First-principles data

cubic Cs2TlYF6 (space group Fm-3m, no. 225)
functional: r²SCAN
net spin moment: 0.00 Bohr magnetons per atom